Computed values

At the optB88-vdW level, IrAgCu$_2$Al$_4$ [P3m1] (remark: doubtful: it includes the strain energy of another functional's geometry) shows a ΔH$_f$ of -0.3 eV atom⁻¹.